Calculated properties

formula & space group & functional & remark & highest optical phonon frequency at Γ [1/cm] \\
\hline
monoclinic Sr$_{2}$LaNbO$_{6}$ & No. 12 & PBEsol & without LO-TO splitting & 748 \\
Co2Pt5Ir3Si5 & R3m & PET-OMat-S (machine-learned potential) & without LO-TO splitting & 376 \\